Q: What does a learned potential, harmonic, on a structure that the potential relaxed and DFT didn't give for calcium tantalum oxide (Ca2Ta2O7) (C2/m)?
A: The lowest Γ-point optical phonon frequency from a machine-learned potential (negative if imaginary) is 69 cm^-1, the maximum phonon frequency at Γ from a machine-learned interatomic potential (no NAC) is 914 cm^-1, the lowest phonon frequency at cell-doubling wavevectors from a machine-learning potential (negative if imaginary) is 43 cm^-1, the largest imaginary phonon frequency from a machine-learning potential (given as negative, 0 if none) is 0 cm^-1, the highest phonon frequency from a machine-learned interatomic potential is 976 cm^-1 and the MLIP-predicted mean phonon wavenumber is 361 cm^-1.

Q: What does DFT-r2SCAN give for Cu2CdSiTe2Se2 (Fmm2) (temperature: 600, carriers: electrons, doping: 19)?
A: The AMSET n-type PF_best/PF_worst at 600 K and the optimal doping for the best axis is 1.7, the maximum figure of merit zT under electron doping at 600 K using an assumed lattice thermal conductivity is 0.50, the electron deformation potential is 4.6 eV, the ε∞ (AMSET input) is 9.8, the ε_static as supplied to AMSET is 12.3 and the effective polar-optical-phonon (POP) energy is 20 meV.

As measured, Zr2Al3C4 (P63mc) has a density of 4.73 g/cm³ (ceramic).
Task: estimate the DFT-r2SCAN result for Zr2Al3C4 (P63/mmc).
Answer: density 4.79 g cm⁻³, signed distance to the hull of all other phases (positive above) -8 meV per atom, cohesive energy 6.45 eV/atom and total DOS at the Fermi energy 0.10 per eV per atom

Task: estimate the r²SCAN+rVV10 result for neodymium mercury oxide (Nd2HgO4) (C2/m) (remark: 4f moments left out).
Answer: magnetic moment 0.00 μ_B/atom

Task: estimate the r²SCAN+rVV10 result for ZrGeTe3 (Pnma).
Answer: density 5.71 g cm⁻³, signed distance to the hull of all other phases (positive above) 57 meV per atom and cohesive energy 4.13 eV/atom

Q: What does DFT-r2SCAN give for the (001) facet of hafnium titanium nitride (Hf2TiN) (Immm)?
A: The surface energy is 2.29 J m-2.

Task: estimate the DFT-r2SCAN result for VCrB2 (Amm2).
Answer: density 6.03 g cm⁻³, signed distance to the hull of all other phases (positive above) 1 meV per atom, cohesive energy 5.80 eV/atom and total DOS at the Fermi energy 0.55 per eV per atom

Task: estimate the DFT-r2SCAN result for the (310) facet of titanium vanadium nitride (Ti4VN4) (I4/m).
Answer: vacuum work function 2.95 eV

Q: What does DFT-r2SCAN give for the Ba-Al compound BaAl4 (I4/mmm)?
A: The bulk elastic modulus is 54 GPa.

Q: What does DFT-r2SCAN give for InGaTeO6 (P321)?
A: The density is 6.64 g cm⁻³, the signed distance to the hull of all other phases (positive above) is -1 meV per atom and the cohesive energy is 4.36 eV/atom.

Q: What does DFT-r2SCAN give for hafnium aluminum carbide (Hf3AlC4) (Pm-3m)?
A: The density is 10.56 g cm⁻³, the signed distance to the hull of all other phases (positive above) is 293 meV per atom, the cohesive energy is 7.22 eV/atom and the total DOS at the Fermi energy is 0.36 per eV per atom.

Q: What does r²SCAN, from the optical spectrum give for TaNb2B2 (P4/mbm) (wavelength: 633, thickness: 10)?
A: The ħω_p (Drude) is 4.66 eV.

Task: estimate the DFT-r2SCAN result for the Zr-Pd-Cd compound Zr2Pd3Cd (P4mm).
Answer: heat of formation -0.66 eV/atom

Task: estimate the r²SCAN+rVV10 result for Hf2AsTe2 (R-3m).
Answer: V/N 25.8 Å³ per atom

Task: estimate the DFT-HSE06 result for sodium magnesium antimonide (NaMgSb) (P4/nmm).
Answer: calculated direct gap Eg^dir 1.72 eV

Q: What does Boltzmann equation in r²SCAN give for Mg2CdZn2Te5 (I-4m2)?
A: The ratio of coherence conductivity κc to total lattice thermal conductivity κL at 300 K (BTE with the r2SCAN functional) is 1.44 %, the ratio of κL in the most conductive direction to that in the least conductive at 300 K (Boltzmann transport, r²SCAN) is 1.74, the smallest eigenvalue of the κL tensor at 300 K (r2SCAN-BTE) is 4.11 W m-1 K-1, the average frequency-normalised phonon linewidth at 300 K (Boltzmann transport, r2SCAN) is 1.19 % and the average κL (r2SCAN, 300 K) is 6.1 W m-1 K-1.

Q: What does Boltzmann equation in r²SCAN, with Ca's mass set to 87.6 give for calcium gallium oxide (CaGa4O7) (C2/c) (temperature: 300, mass of: Ca, mass: 87.6)?
A: The directionally averaged κL at 300 K from the r2SCAN phonon BTE with one element's mass altered is 6.39 W m-1 K-1, the r2SCAN Boltzmann-transport lattice thermal conductivity κl along the best-conducting direction at 300 K after mass substitution on one element is 8.28 W m-1 K-1, the lattice thermal conductivity along the least conductive direction at 300 K (BTE, r2SCAN, one element's atomic mass modified) is 5.34 W m-1 K-1, the κL,max/κL,min at 300 K (r²SCAN, BTE, mass of one element modified) is 1.55, the mean phonon thermal conductivity of the isotopically pure crystal at 300 K from the Boltzmann transport equation in r2SCAN, with the mass of one element altered is 6.43 W m-1 K-1 and the r²SCAN BTE mode-averaged phonon linewidth normalized by frequency at 300 K with mass substitution on one element is 1.30 %.

Task: estimate the DFT-r2SCAN result for the Mg-Zr compound MgZr2 (R-3m).
Answer: intrinsic (phonon-limited) resistivity along the easy transport direction at 300 K 42.17 μΩ cm

Task: estimate the DFT-r2SCAN result for the (001) facet of NaNbO(P2O7) (P21/c).
Answer: surface energy 0.32 J m-2

Q: What does r²SCAN with the coupling to phonons give for zirconium nickel phosphide (Zr4NiP) (P4/mcc)?
A: The electronic heat capacity coefficient calculated with r2SCAN, after any correction for spin-orbit interaction is 18.07 mJ/(mol K²).

Task: estimate the DFT-r2SCAN result for the (110) surface of α-ThSi2-type LaGe2 (I41/amd).
Answer: vacuum work function 3.50 eV

Task: estimate the DFT-r2SCAN result for the La-Hg-Sn compound LaHgSn2 (P4/mmm).
Answer: magnetic moment 0.00 μ_B/atom

Task: estimate the DFT-HSE06 result for pyrochlore Dy2V2O7.
Answer: density 7.23 g cm⁻³ and signed distance to the hull of all other phases (positive above) 55 meV per atom

Task: estimate the DFT-r2SCAN result for the Mo-Sn compound MoSn2 (I4/mmm).
Answer: √⟨v_F²⟩ 3.53 10⁵ m/s, a-axis plasma frequency 1.14 eV, b-axis plasma frequency 1.14 eV and plasma energy along the c direction 1.44 eV

Task: estimate the r²SCAN, from the optical spectrum result for AlB2-type NbB2 (P6/mmm).
Answer: ħω_p (Drude) 8.66 eV

Task: estimate the linear response in PBEsol result for Ti5ON4 (Immm).
Answer: λep 1.00

Task: estimate the phonons at Γ and the response to a field (r²SCAN) result for cesium tin fluoride (Cs2SnF6) (P-3m1).
Answer: ε_static as supplied to AMSET 6.3 and effective polar-optical-phonon (POP) energy 24 meV

Task: estimate the phonons at Γ and the response to a field (r²SCAN+rVV10) result for ZnSnSbP (Cc).
Answer: ε_static as supplied to AMSET 16.0 and effective polar-optical-phonon (POP) energy 31 meV

Task: estimate the DFT-r2SCAN result for the (110) MnC6H2O4N2·2H2O surface (P-1).
Answer: surface energy 0.20 J m-2

Task: estimate the HSEsol result for Al4SbAs3 (P-43m).
Answer: calculated Eg 1.30 eV

Q: What does DFT-r2SCAN give for lithium titanium oxide (Li4Ti5O12) (C2/c)?
A: The κph,a (300 K, r2SCAN BTE) is 2.36 W m-1 K-1, the κL along b at 300 K (r2SCAN, phonon BTE) is 2.10 W m-1 K-1, the lattice thermal conductivity along the c axis at 300 K (BTE, r2SCAN) is 1.65 W m-1 K-1, the Λ50 at 300 K (phonon BTE, r2SCAN) is 4.6 nm, the direction-averaged phonon thermal conductivity of the isotopically pure crystal at 300 K from the Boltzmann transport equation with r2SCAN is 2.09 W m-1 K-1 and the four-phonon (4ph) share of scattering among the phonons responsible for heat transport at 300 K from the Peierls–Boltzmann equation in r2SCAN is 22.5 %.

Task: estimate the G₀W₀@r²SCAN result for rocksalt HfN.
Answer: hot-electron lifetime at 2 eV (G0W0) 8.5 fs, G0W0 electron inelastic mean free path at 2 eV 9.1 nm, G0W0 electron inelastic mean free path at 5 eV 1.4 nm, G0W0 quasiparticle lifetime of holes 2 eV below the Fermi level 6.7 fs and inelastic scattering length of holes at 2 eV in the G0W0 approximation 6.8 nm